Simulation summary

ωB97X-V gives the pre-reaction complex of the gas-phase oxidative addition Ni(PF₃)₃ + HI → NiHI(PF₃)₃ (S = 0) a total Hirshfeld charge on the first reactant's atoms of -0.23 e. ωB97X-D3(BJ) predicts that the reactant complex of the gas-phase oxidative addition MoCp(CO)(NO) + HCl → MoHCpCl(CO)(NO) (S = 0) has a total Hirshfeld charge on the first reactant's atoms of -0.20 e. ωB97X-D3(BJ) predicts that an intermediate of the gas-phase oxidative addition Ru(PhEt) + H2 → RuH2(PhEt) (triplet, with both the old and the new bonds; PhEt: ethylbenzene) has a total Hirshfeld charge on the first reactant's atoms of 0.03 e and a net spin population on the first reactant's atoms of 1.90. ωB97X-D3(BJ) gives the reactant complex of the gas-phase reaction Mo(CO)5 + cyclo[NHSiH2NHSiH2] → MoH(cyclo[NSiH2NHSiH2])(CO)5 (singlet; second reactant: a molecular model of a silazane ring of two Si; surface modeled: silicon nitride) a total Hirshfeld charge on the first reactant's atoms of -0.15 e. ωB97X-D3(BJ) predicts that an intermediate in the gas-phase formation of RuH₂(C₆H₆) from Ru(C₆H₆) and H₂ via oxidative addition (multiplicity = 3, bonds present: both old and new) has a total Hirshfeld charge on the first reactant's atoms of 0.03 e and a net spin population on the first reactant's atoms of 1.90. ωB97X-V predicts that the reactant complex of the gas-phase addition RuOF4 + H2O → Ru(OH)2F4 (singlet) has a total Hirshfeld charge on the first reactant's atoms of -0.15 e. ωB97X-D3(BJ) gives the reactant complex of the gas-phase oxidative addition Rh(acac) + NH3 → RhH(acac)(NH2) (triplet; acac: acetylacetonate) a total Hirshfeld charge on the first reactant's atoms of -0.20 e and a net spin population on the first reactant's atoms of 1.97. ωB97X-D3(BJ) predicts that the product complex for the gas-phase silylation reaction RhCl₃ + SiH₄ → Rh(SiH₃)Cl₂ + HCl (S = 0) has a total Hirshfeld charge on the first reactant's atoms of -0.13 e. ωB97X-D3(BJ) gives the reactant complex of the gas-phase reaction Si(OCH3)3(CH2CH2CH3) + cyclo[NHSiH2NHSiH2] → Si(OCH3)2(CH2CH2CH3)(cyclo[NSiH2NHSiH2]) + CH3OH (singlet; second reactant: a molecular model of a silazane ring of two Si; surface modeled: silicon nitride) a total Hirshfeld charge on the first reactant's atoms of 0.10 e. ωB97X-D3(BJ) gives the HfI₄···cyclo[NHSiH₂NHSiH₂] reactant complex leading to Hf(NHSiH₂NHSiH₂I)I₃ in the gas phase (singlet; second reactant: a molecular model of a silazane ring of two Si; surface modeled: silicon nitride) a total Hirshfeld charge on the first reactant's atoms of -0.12 e.